DFT results

We ran r2SCAN on AuHf4N2S (space group No. 187) and found that its unscreened plasma energy of free electrons is 3.43 eV, its least unscreened plasma energy over polarisations is 2.40 eV, its lowest plasmon is 17.75 eV, its plasmonic quality −ε1/ε2 at 633 nm is 0.33, its sunlight absorbed by an opaque piece is 40 % and its daylight through a 10 nm film is 27 %.